DFT results

Ta2NbW5 (space group I4/mmm), (100) surface, 4.5 Å film by HSE12s → vacuum work function 4.72 eV
Hf6 O1 (space group R-3, no. 148), vanadium incorporated on the Hf sublattice, 1 out of 24 by PET-OMAD-S (machine-learned potential) → substitution energy 0.97 eV
Al1 Ga2 In3 P4 Sb2 (space group Cm, no. 8) by PET-MAD-S 1.6 (machine-learned potential) → E_form -0.30 eV/atom
Ca2 O7 Ru2 (space group I4_1/amd, no. 141), Gd_Ca center, 1 out of 8 by HSE06 (remark: doubtful: the run may have ended in a false, metastable or unconverged electronic or spin state) → net spin magnetization integrated over the cell 4 μ_B
Co1 Nb6 Rh1 (space group Pm-3, no. 200) by LAK → theoretical band gap 0.00 eV
TiAl3-type Pd3In (space group I4/mmm) by r²SCAN+SOC → D(E) averaged from about 0.4 eV below to about 0.4 eV above EF 0.486 states/eV per atom
double perovskite Ca2FeSbO6, Fe_Ca[0] center, simulation box of 40 atoms by r²SCAN (remark: not the ground state) → average outward displacement of the defect's nearest neighbors -0.048 angstrom, max. displacement of host atoms 0.335 angstrom
AcGaF6 (space group R-3m) by r²SCAN+D4 (remark: doubtful) → hole conductivity effective mass (directional harmonic mean) 2.616 m₀
ordered Ga0.75Al0.25As (space group P2_1, no. 4), Zn_Ga center (site 3 of 3), 1 out of 12 by r²SCAN+SOC (remark: doubtful: it includes the strain energy of another functional's geometry) → substitution energy 0.49 eV
Co3 Rh2 (space group R-3m, no. 166) by optPBE-vdW → theoretical band gap 0.00 eV
Mg2Pb3S3Se2 (space group R3m), (11-20) surface, 4.0 Å film by HISS+SOC → theoretical min. direct gap 3.038 eV
Hf2Ta2C3 (space group R3m), neutral Ta vacancy (3-fold site), 28-atom cell by MVS (remark: doubtful: the average over energy may be far from the value at the Fermi level itself, and can even change the other way) → D(E) averaged from about 0.4 eV below to about 0.4 eV above EF 0.343 states/eV per atom
V3W (space group Fm-3m), (110) surface, 8.5 Å film by PBEsol → D(E) averaged from about 0.2 eV below to about 0.2 eV above EF 1.238 states/eV per atom
YFeF6 (space group C2/m), (100) surface, 10.5 Å film by HISS → ionization potential 11.65 eV
N1 Zn1 Zr2 (space group R-3m, no. 166) by HSE06 → D(E) averaged from about 0.4 eV below to about 0.4 eV above EF 0.351 states/eV per atom
O9 Sc1 Sr3 Ti2 (space group P-3m1, no. 164), F_O center (next to 2 Ti), 1 out of 18 by PBEsol → substitution energy -3.04 eV